BaCu<sub>2</sub>Si<sub>2</sub>N (I4/mmm) was studied in WC, where its mean atomic volume equals 16.4 A^3/atom.